Computed values

Formula; Symmetry; Method; Result
KTl₂Sb; Cmcm; r²SCAN+rVV10; "Drude plasma energy ħΩ_p 1.86 eV; root-mean-square Fermi velocity 4.93 ×10⁵ m/s; product of electrical resistivity ρ and carrier mean free path λ 84.7 ×10⁻¹⁶ Ω m²; minimum plasma frequency 1.84 eV; Drude plasma energy (maximum over directions) 1.87 eV; ρ_0λ along the best axis 77.5 ×10⁻¹⁶ Ω m²"
Mg₂GeO₄; Imma; r²SCAN with spin–orbit coupling; "energy separation of the spin-split valence bands 0.00 meV; spin-splitting coefficient α_VB 0.00 eV Å; conduction band spin-splitting energy 0.00 meV; conduction-band spin-splitting constant α 0.00 eV Å"
YScPd2; P4/mmm; r2SCAN; volume per atom 20 Å³/atom
Ti2PdPt5; Pbam; r2SCAN; N(E_F) 0.21 per eV per atom
ScIr₅Ga₄; P4/mmm; r2SCAN; D(E_F) with spin-orbit interaction 0.25 per eV per atom
C₆H₈MnO₄; C2/c; r²SCAN+rVV10; "average Bader volume of Mn 9.9 Å³; average Bader volume of H 7.2 Å³; average Bader volume of C 7.3 Å³; average Bader volume of O 15.0 Å³"
Ba₂MgAu₄Sn₃; P4̄m2; r2SCAN; volumetric mass density 9.25 g/cc
ScTiV₂O₆; R3; r²SCAN+U; formation energy per atom -3.0 eV per atom